Calculated properties

compound	symmetry	system	method	remark	result
hexagonal Zr2Ga(11-20) surface	P6_3/mmc, hexagonal	t_film = 9.6 Å	r2SCAN+rVV10	-	electronic density of states near the Fermi level (within about 0.2 eV) 1.020 states/eV per atom
monoclinic V3S4(010) surface	C2/m, monoclinic	t_film = 7.9 Å	DFT (PBEsol)	not the ground state	electronic density of states near the Fermi level (within about 0.2 eV) 0.785 states/eV per atom; degree of spin polarisation around EF 36.13 %; highest spin moment of any atom 1.530 μ_B
orthorhombic Zr2Ni2In(110) surface	Cmmm, orthorhombic	t_film = 3.8 Å	r2SCAN+rVV10	doubtful	electronic density of states near the Fermi level (within about 0.2 eV) 1.291 states/eV per atom
monoclinic La2Fe2Al2C(010) surface	C2/m, monoclinic	t_film = 10.5 Å	DFT (r2SCAN)	-	electronic density of states near the Fermi level (within about 0.2 eV) 0.701 states/eV per atom